DFT results

Calculations on the recoil ejection of GeBr from the surface of initially bare Ge(100), with buckled dimers (p(2×2)), then modified (added Br: 1.6 per nm²) (kick along the outward normal to the group GeBr as a whole, which has 3 Ge-Ge bonds to the surface and whose Ge lies 2.18 Å below the highest atom, 1.28 nm² cell at 0 K, one trajectory after a recoil of 6.775 eV) with r2SCAN molecular dynamics yield a max. GeBr restoring force of 3.28 eV/Å, an outward z-displacement of GeBr at the point of maximum force of 0.920 Å, an ejection angle from the surface normal as the GeBr clears the surface of 37 °, a translational kinetic energy of GeBr parallel to the surface at the moment of escape of 0.15 eV, a kinetic energy of GeBr in its center-of-mass frame as it clears the surface of 0.27 eV and an E_kin of the slab at the instant the ejected GeBr clears the surface of 0.72 eV.